Simulation summary

Mo_4/θ-TaN(0001) with 1 ML NH occupying the next N sites; PBEsol (remark: an idealized termination; the same calculation in r2SCAN+rVV10 missed its lab check; reactions weren't searched for, so a lower one may exist); energy of a form that breaks surface bonds, relative to the lowest intact form: -4.86 eV
In-Ga-Zn oxide (amorphous, 3:2:1 metal atomic ratio), O atom (neighbours Ga at 1.91 Å (which has 3 O), Ga at 2.06 Å (6 O), In at 2.16 Å (4 O), In at 2.29 Å (6 O); 3.27 Å from the defect) at an O vacancy holding one H (charge -1; as H on metal; the missing O was bonded to 1 In, 2 Ga and 1 Zn; nearest metals Ga at 1.8 Å, In at 1.9 Å, Ga at 2.3 Å, Zn at 2.3 Å and Ga at 3.5 Å); LAK on r2SCAN geometries (remark: such values missed their lab check; a learned potential made the glass; metals trap two of the electrons, and in HSE06 such forms are almost never as stable as charge +1); quadrupole coupling C_Q of ¹⁷O: 2.65 MHz; field-gradient asymmetry η: 0.23